At the B3LYP-D4/C-PCM level, the transition state in the aqueous oxidation of the Ge-Si bond of GeH(SiH3)(OH)-SiH3 (a cluster model of SiGe) by H2SO5 (3 further explicit waters, etchant at 1 mol/L, its parts already together, one-step oxidation; at this point: Ge-O forms, Si-O forms, Ge-Si breaks, O-O breaks and 3 H transfers) shows a Ge(central)–Si(leaving) bond length of 2.497 Å, an imaginary frequency magnitude of 287 cm-1, a Ge-O distance (forming bond) of 2.580 Å and a ∠(forming bond, bond to LG) of 43 deg. According to B3LYP-D4/C-PCM, TS1 for aqueous H2SO5 oxidation of the Ge-Si bond in the SiGe cluster GeH(OH)2-SiH3 (3 further explicit waters, etchant at 1 mol/L, its parts already together, multistep oxidation; at this point: Si-O forms and 2 H transfers) has a Ge(central)–Si(leaving) bond length of 2.439 Å and an imaginary frequency magnitude of 614 cm-1.